Computed values

BiSF in P63mc, (11-20) surface, 4.0 Å film; r2SCAN meta-GGA; IP 6.0 eV
Mg2MnSe3 (100) surface in Imm2, slab thickness = 6.3 Å; r2SCAN meta-GGA (remark: not the ground state); IP 5.6 eV
U2N3 in P-3m1, (0001) surface, 5.7 Å film; HSE06 hybrid DFT (remark: doubtful); IP 4.5 eV
BiGaTeO6 in P312, (11-20) surface, 7.8 Å film; HSE06 hybrid DFT; IP 7.8 eV
potassium lanthanum sulfide (KLaS2) in R-3m, (11-20) surface plane, slab thickness = 10.6 Å; HSE12s; IP 4.9 eV
AlP3Si (100) surface in Pnma, slab thickness = 8.8 Å; HSE06 hybrid DFT (remark: doubtful: the cells may differ in a second way, such as a distortion that only some of them made, so their differences needn't come from the stated change); IP 5.2 eV
stannous telluride (SnTe) in Pnma, freestanding sheet, layer count 1; DFT-LDA; IP 4.4 eV
Ga2In2Se5Te in Cm, freestanding sheet, layer count 1; HSE06+D3(BJ) (remark: doubtful); IP 6.2 eV
CdSeTe4Zn4 (100) surface in Imm2, slab thickness = 4.3 Å; r2SCAN meta-GGA; IP 5.7 eV
GaIn3P3Sb (010) surface in Amm2, slab thickness = 20.9 Å; HSE06 hybrid DFT; IP 4.9 eV
ordered SnS0.2Se0.8 (100) surface in C2/m, slab thickness = 6.0 Å; r2SCAN meta-GGA; IP 5.0 eV
AlIn2P3 (110) surface in Cmc2_1, slab thickness = 8.0 Å; HSE12; IP 6.1 eV